DFT results

PBE gives TaNbCN (space group Pma2) (2 + 2 superlattice) a C–neighbour distance averaged over the 6 closest atoms of 2.220 Å.